DFT results

Q: What does vdW-DF-C09 give for an Y₄Ir₂Pd(10-11) slab (R-3m, #166) (thickness t = 8.2 Å)?
A: The mean density of states in a window of roughly ±0.2 eV centred on EF is 0.748 states/eV per atom.

Q: What does r²SCAN give for a NiCu₂Zn₃(101) slab (P4/mmm, #123) (thickness t = 10.4 Å)?
A: The mean density of states in a window of roughly ±0.2 eV centred on EF is 0.339 states/eV per atom.